r²SCAN predicts that BiTiS₂ [P2/c, #13] has a C_abs/V of a small sphere in water (400–700 nm) of 22 μm²/μm³ and a C_abs/V of a small sphere in water (700–1350 nm) of 9.8 μm²/μm³. r²SCAN gives ordered Sr₀.₅Ca₁.₅Au [Pmc2₁, #26] an average Bader volume per Sr atom of 23.0 Å^3, an average Bader volume per Ca atom of 17.3 Å^3 and an average Bader volume per Au atom of 52.8 Å^3. r2SCAN+rVV10 gives ordered W₀.₇₅Mo₀.₂₅SeS [P3m1, #156] an energy above hull (E_hull) of 14 meV/atom, a cohesion energy of 5.31 eV per atom, a crystal density of 7.81 g/cc and a ΔEf with SOC of -0.768 eV per atom. r²SCAN gives LaRh2Al3 [Cmcm] a volume of 18.4 A^3/atom. r²SCAN predicts that Y₃RhIr₂In₃ [P6̄2m, #189] has a R at λ = 450 nm of 51 %, a R at λ = 550 nm of 45 %, a R at λ = 633 nm of 47 % and a R at λ = 650 nm of 49 %. r²SCAN gives Ag3Ga8 [Pm-3m] an Ag 4d orbital occupancy per atom of 9.6, an occupied Ag 4d band centre relative to EF of -5.77 eV, a Ga 4s orbital occupancy per atom of 1.2, an occupied Ga 4s band centre relative to EF of -6.21 eV, a Ga 4p orbital occupancy per atom of 2.0 and an occupied Ga 4p band centre relative to EF of -3.55 eV. r²SCAN gives Sc₅Sb₂As [Pnma, #62] a Fermi-level DOS projected onto Sc 3d orbitals (per eV per Sc atom) of 1.03, a Fermi-level DOS projected onto Sb 5s orbitals (per eV per Sb atom) of 0.004, a Fermi-level DOS projected onto Sb 5p orbitals (per eV per Sb atom) of 0.063, a Fermi-level DOS projected onto As 4s orbitals (per eV per As atom) of 0.006 and a Fermi-level DOS projected onto As 4p orbitals (per eV per As atom) of 0.055. r²SCAN gives Y₂HfRh₅Ga₂ [P4/mbm, #127] a L* value of 75, a CIELAB a* (+ red, − green) of 2, a color parameter b* of 13 and a C*ab of 13. r²SCAN predicts that Y₂Mg₃ [P4/mmm, #123] has a L* value of 82, a CIELAB a* (+ red, − green) of 1, a color parameter b* of 2 and a C*ab of 2. r²SCAN gives Y2VPt3Ge4 [P-4m2] an E_f of -0.88 eV per atom. r²SCAN predicts that Ca2Ag2In [C2/c] has a real part of the relative permittivity at 633 nm of -12 and an ε″(633 nm) of 12. r2SCAN+rVV10 gives PtSe₂Br₂ [C2/m, #12] an electron effective mass along a direction 4° from [001] of 0.76 m_e, a conduction-band effective mass 4° off the bc-plane normal of 1.8 m_e and an electron mass parallel to the b-axis of 2.5 m_e. r2SCAN+rVV10 gives C₃₂H₂₂F₁₀N₂O₆ [P1̄, #2] an E_f of -0.48 eV per atom. r²SCAN gives LaNiAl₄ [Pmma, #51] an electric field gradient (EFG) Vzz at lanthanum nuclei of 7.17 ×10²¹ V/m², a η of the EFG at La of 0.30, a modulus of the lanthanum nuclear quadrupole coupling e²Qq/h of 35.7 MHz, a highest nuclear quadrupole resonance frequency of lanthanum of 7.59 MHz, an electric field gradient (EFG) Vzz at nickel nuclei of 1.87 ×10²¹ V/m² and a η of the EFG at Ni of 0.13. r²SCAN gives YRh₆As₄ [P6̄m2, #187] an unscreened Drude plasma frequency ħω_p of 2.64 eV, a minimum Drude plasma frequency over polarization directions of 2.55 eV, an energy of the lowest-lying plasmon of 20.70 eV, an opaque-surface solar absorptance α_sol of 49 %, a T_vis of a 10 nm film of 19 % and a hyperbolic window width of 0.00 eV. r²SCAN predicts that LiFePt₆ [Fm3̄m, #225] has a C_abs/V of a small sphere in water (400–700 nm) of 11 μm²/μm³ and a C_abs/V of a small sphere in water (700–1350 nm) of 2.7 μm²/μm³.